First-principles data

At the r2SCAN meta-GGA level, YPtGa6 (P4/mmm) shows an electrons per atom (filled shells, Ga 4p) of 2.1 and a band centre from the Fermi level (filled shells, Ga 4p) of -4.10 eV.
According to r2SCAN meta-GGA, tetragonal YbPd$_5$Ga$_2$ intermetallic (I4/mmm) has a calculated band gap with spin-orbit coupling of 0.00 eV.
At the r2SCAN meta-GGA level, Y3Mg3IrCuZn (P-6) shows a bulk modulus of 66 GPa.
At the r2SCAN meta-GGA level, orthorhombic CuMnS$_2$ (copper manganese sulfide) (Pmma) shows a plasma frequency of 2.46 eV, a rms Fermi velocity of 3.87 ×10⁵ m/s, a resistivity times mean free path of 34.0 ×10⁻¹⁶ Ω m², a lowest plasma frequency of 2.07 eV, a highest plasma frequency of 2.89 eV and a resistivity times mean free path along best axis of 25.7 ×10⁻¹⁶ Ω m².
According to r2SCAN meta-GGA, tetragonal MgHfZrIn intermetallic (P4/nmm) has an electrons per atom (filled shells, Hf 5d) of 3.0, a band centre from the Fermi level (filled shells, Hf 5d) of -1.59 eV, an electrons per atom (filled shells, Zr 4d) of 3.4, a band centre from the Fermi level (filled shells, Zr 4d) of -1.44 eV, an electrons per atom (filled shells, In 5s) of 1.2 and a band centre from the Fermi level (filled shells, In 5s) of -6.30 eV.
According to r2SCAN meta-GGA, monoclinic Ca$_3$Si$_2$N$_2$ (P2$_1$/m) has a mean Bader basin volume (Ca) of 13.7 Å³, a mean Bader basin volume (Si) of 25.3 Å³ and a mean Bader basin volume (N) of 18.9 Å³.
According to r²SCAN+rVV10, rhombohedral Tl$_3$Nd$_3$NpS$_8$ (thallium neodymium neptunium sulfide) (R-3m) (remark: 4f levels left out) has an energy above hull of 44 meV/atom, a density of 5.85 g/cm³, a net moment without 4f moments of 0.00 μB per formula unit and a formation energy with spin-orbit coupling of -1.665 eV/atom.
At the r2SCAN meta-GGA level, V2C (P-3m1) shows a permittivity at 633 nm (ε1) of 9.8 and a permittivity at 633 nm (ε2) of 29.
At the r2SCAN meta-GGA level, Ti2Fe5GaB2 (P4/mbm) shows a magnetic moment of 0.52 μB per atom.
At the r2SCAN meta-GGA level, tetragonal Ru$_3$ZnSi$_2$ (ruthenium zinc silicide) (P4/mmm) shows a formation energy of -0.50 eV per atom.
At the r²SCAN+U level, triclinic Sr$_6$Ca$_2$Co$_5$Fe$_3$O$_{24}$ (P1) shows an electrons per atom (filled shells, Co 3d) of 6.8, a band centre from the Fermi level (filled shells, Co 3d) of -5.06 eV, an electrons per atom (filled shells, Fe 3d) of 5.6, a band centre from the Fermi level (filled shells, Fe 3d) of -5.91 eV, an electrons per atom (filled shells, O 2p) of 5.1 and a band centre from the Fermi level (filled shells, O 2p) of -2.63 eV.
At the HSE06 hybrid DFT level, rhombohedral sodium orthotellurate (R-3) shows a calculated least direct gap of 3.82 eV, a calculated band gap with spin-orbit coupling of 3.69 eV and a calculated least direct gap with spin-orbit coupling of 3.82 eV.